Compound; System; Method; Remark; Result
distorted, bare (100) slab of cubic TaN; "surface Ta atom (bonded to 5 N; 0.7 Å below the surface's top heavy atom; one of 16 alike)"; RPBE ΔSCF on r2SCAN+rVV10 geometries; "its lab check passed, but had no case like this; the thin slab distorts; the surface is metastable, as it has a lower form; the slab is probably too thin, so it may be 0.4 eV off; its calibration, in a metal, may not carry over"; core-level Ta 4f7/2 binding energy (from the Fermi level, calibrated to one measured line) 23.68 eV
Ta(110) (clean surface); "surface Ta atom (bonded to 10 Ta, and to O of the adsorbate; level with the adsorbate-free surface's top heavy atom; one of 3 alike) beside reacted acetic acid (split into C2H3O (on Ta) and OH (on Ta)), coverage 0.81 × 10¹⁴ cm⁻²"; r2SCAN ΔSCF on r2SCAN+rVV10 geometries; other products may be lower; "core-level Ta 4f7/2 binding energy (from the Fermi level, calibrated to one measured line) 22.18 eV; core-level Ta 4f7/2 binding-energy shift (relative to the substrate's own line) 0.62 eV; initial-state part of the Ta 4f7/2 shift (relative to the substrate's own line) 0.71 eV; final-state (screening) part of the Ta 4f7/2 shift (relative to the substrate's own line) -0.09 eV"